Computed values

PBEsol on rescaled r²SCAN geometries predicts that one chlorine atom introduced into the amorphous W$_{2}$N structure (in one cell, at the most stable site, with nearby atoms W 2.54, W 2.56, W 2.63, N 2.79, N 2.82, W 3.00, W 3.13, W 3.17 Å away, without zero-point energy) (remark: not checked against measurements; the glass itself settled at a site, which makes this unsure; a cell of the glass isn't fully settled; a most stable site has a host atom moved to another place, and a lower one may have been missed; a learned potential made the glass) has a lowest site solution energy per atom referenced to gaseous Cl$_{2}$ of -0.36 eV.
PBEsol on rescaled r²SCAN geometries predicts that an extra F atom in amorphous Ta50C25N25 (mean over cells, without zero-point energy) (remark: not checked against measurements; a site's energy may be too low, if the glass itself settled; a most stable site has a host atom moved to another place, and a lower one may have been missed; the glass itself settled at a site, which makes this unsure; a learned potential made the glass) has a lowest site solution energy per atom referenced to gaseous F$_{2}$ of -3.58 eV.
PBEsol on rescaled r²SCAN geometries gives one carbon atom introduced into the amorphous TaN structure (in one cell, at the most stable site, with nearby atoms Ta 2.10, Ta 2.10, Ta 2.11, Ta 2.28, Ta 2.34, Ta 2.39 Å away, without zero-point energy) (remark: not checked against measurements; the glass itself settled at a site, which makes this unsure; a most stable site has a host atom moved to another place, and a lower one may have been missed; a learned potential made the glass) a lowest-energy-site solution energy per atom vs. diamond of -1.12 eV.